C20H18 (C2) (+2.4% biaxial strain in the (001) plane) was studied in rVV10, where its average electron effective mass equals 3.64 m₀.
Within rev-vdW-DF2, Hf$_2$ZrSe$_4$Te$_2$ (Cm) (at 6 gigapascals) is found to have an atomic volume of 23.4 Å³ per atom.
Within rVV10, Hf$_2$Zr$_2$Se$_7$Te (Cm) (ε_[001] = +1%, uniaxial) is found to have an electronic density of states near the Fermi level (within about 0.4 eV) of 0.184 states/eV per atom, a strain energy E$_s$ of 0.753 meV per atom and a uniaxial stress (+ tensile, − compressive) of 0.920 GPa.
Fe6Cu3PdNi2 (P4/mmm) was studied in SevenNet-0 (machine-learned potential), where its atomic volume equals 12.0 Å³ per atom.